Calculated properties

B3 Ga2 In1 N6 (space group No. 156) by PET-MAD-S 1.6 (machine-learned potential) => frequency of the lowest Γ-point optical mode (negative values denote imaginary frequencies) 59.43 cm^-1